Crystal; Space group; Case; Theory; Remark; Result
tetragonal SrHfO3; I4/mcm; Na substituting for Hf, 25% Na; PBEsol; doubtful: this method may have relaxed the cell to another structure than the given one; "total magnetization of the cell 0.245 Bohr magnetons; highest spin magnetic moment among all atomic sites 0.036 Bohr magnetons"
Pd₃AgZn; No. 12; (001) face, film 7.0 angstroms in thickness; r2SCAN; -; "mean nearest-neighbour distance 2.607 Å; film thickness measured between the outermost atomic centers 6.261 Å; shortest interatomic distance 2.549 Å"
TiNbWAl; No. 216; -; PBEsol; -; bulk modulus B0 184 GPa
RuAl₆; No. 63; cobalt-on-ruthenium substitution, 1 out of 4; PBEsol; -; substitution energy E_sub 0.85 eV
Cr3Rh4; C2/m; -; AM05; -; density of states within about 0.4 eV of the Fermi energy 1.218 states/eV per atom
HfZr₂Ti₅N₄; No. 25; oxygen-on-nitrogen substitution (next to 1 Hf and 5 Ti), 1 out of 12; HSE06; -; density of states within about 0.4 eV of the Fermi energy 0.366 states/eV per atom
Pb₂SnS₂Se; No. 6; phosphorus-on-sulfur substitution (site 4 of 4), 1 out of 8; HSE06; -; calculated ε(lowest unoccupied) − ε(highest occupied) 0.000 eV
sulphotsumoite (Bi₃Te₂S); -; -; r2SCANh; -; calculated ε(lowest unoccupied) − ε(highest occupied) 0.157 eV
gamma-TiAl; P4/mmm; Ru substituting for Ti, 1 in 16; PBEsol; -; density of states within about 0.4 eV of the Fermi energy 0.864 states/eV per atom
Mg₆InAl; No. 123; cadmium-on-magnesium substitution (next to 4 In and 8 Mg), 1 out of 24; HSE06; -; density of states within about 0.4 eV of the Fermi energy 0.361 states/eV per atom
TiCu2Al; P2/m; neutral Ti-on-Al antisite, 36-atom cell; SOGGA; -; density of states within about 0.4 eV of the Fermi energy 0.846 states/eV per atom
KCuO₂; No. 63; (100) face, film 11.2 angstroms in thickness; HSE06; -; "mean nearest-neighbour distance 2.010 Å; film thickness measured between the outermost atomic centers 8.880 Å; shortest interatomic distance 1.806 Å"
Y₂RhSn; No. 11; (100) face, film 17.4 angstroms in thickness; HISS; -; density of states within about 0.2 eV of the Fermi energy 0.495 states/eV per atom
Mg₂ScPd; No. 216; (110) face, film 9.4 angstroms in thickness; PBEsol; -; density of states within about 0.2 eV of the Fermi energy 0.827 states/eV per atom
CsLiCd₃O₄; No. 8; (010) face, film 3.7 angstroms in thickness; r2SCAN; -; E_vac − E_CBM 1.70 eV
SnGe₄Se₄Te; No. 160; -; r2SCAN; -; atomic volume 25.5 Å3/atom
Ti₄Nb₃; No. 11; neutral titanium-on-niobium antisite defect (site 2 of 3), 28-atom supercell; r2SCAN; -; density of states within about 0.4 eV of the Fermi energy 1.466 states/eV per atom
HfCoSn; No. 190; neutral hafnium-on-cobalt antisite defect (10-fold site), 36-atom supercell; PBEsol; -; density of states within about 0.4 eV of the Fermi energy 0.530 states/eV per atom
BaLaTi₂O₅; No. 123; potassium-on-barium substitution, 1 out of 4; PBEsol+DMFT; -; "largest persistent d-electron local moment in the paramagnet 0.168 Bohr magnetons; maximum instantaneous local moment of a d shell 1.316 Bohr magnetons"
InAl4N5; Imm2; neutral Al interstitial, 50-atom cell, from the pure elements; optB88-vdW; doubtful: it includes the strain energy of another functional's geometry; defect formation energy 5.21 eV
ScInAl₂N₄; No. 156; neutral aluminum vacancy (site 3 of 4), 48-atom supercell; MN15; -; "calculated ε(lowest unoccupied) − ε(highest occupied) 2.446 eV; total magnetization of the cell 3 Bohr magnetons; highest spin magnetic moment among all atomic sites 0.535 Bohr magnetons"
AlNbC₂; No. 166; (112̄0) face, film 9.3 angstroms in thickness; mBEEF; doubtful: it includes the strain energy of another functional's geometry; surface energy 2.61 J m⁻²
MgSc3Ru2; P4/mmm; (110) surface, 6.8 Å film; LDA; -; E_vac − EF 4.11 eV
Pt5GaP; P4/mmm; -; PBEsol; -; density of states within about 0.4 eV of the Fermi energy 0.212 states/eV per atom